Calculated properties

Compound & System & Theory & Remark & Core-level Zn 2p binding-energy shift (relative to its element's mean in the defect-free film, mean over 19 sites where that is Zn) [eV] & Core-level Zn 2p binding-energy shift (relative to its element's mean in the defect-free film, lowest of 19 sites where that is Zn) [eV] & Core-level Zn 2p binding-energy shift (relative to its element's mean in the defect-free film, highest of 19 sites where that is Zn) [eV] & Core-level Zn 2p binding-energy shift (relative to its element's mean in the defect-free film, mean over the 3 sites where it's bonded to 2 O and 1 H) [eV] & Core-level Zn 2p binding-energy shift (relative to its element's mean in the defect-free film, mean over the 12 sites where it's bonded to 3 O) [eV] & Core-level Zn 2p binding-energy shift (relative to its element's mean in the defect-free film, mean over the 3 sites where it's bonded to 4 O) [eV] \\
\hline
amorphous InGaZnO4 & metal with a share of the trapped electrons at an O vacancy holding one H (charge -1; with two electrons trapped on metals) & LAK ΔSCF on r2SCAN geometries & not checked against measurements; a learned potential made the glass; without the cell's charged background, about 0.2 eV higher per unit of positive charge; some sites may ionize in a larger cell; some sites include a lasting rearrangement of the glass; most sites are probably less stable than at charge +1 & -0.10 & -0.65 & 0.50 & 0.35 & -0.20 & -0.28 \\